Calculations on CaRuSe6Sr2 (I4/m) with mBEEF yield a formation energy of -1.19 eV/atom.
Calculations on MgScTi (I4mm) with LAK yield a calculated band gap of 0.00 eV.